DFT results

We ran r2SCAN on HSE06 geometries on a Ta-for-Zr substitution adjacent to a La-for-Zr substitution in m-zirconium oxide (charge +1, spin 1/2, about C1 symmetry, nucleus: Zr with 7 O at 2.01 to 2.38 Å, 2.22 Å from the atom with the most spin) (remark: hardly checked against measurements for such a metal; a lower, rearranged state exists; the isotropic part lacks core polarization; in a test radical the isotropic part was over 25% off the all-electron value) and found that its axial ⁹¹Zr hyperfine coupling b (A∥ = a + 2b) is -2.19 MHz.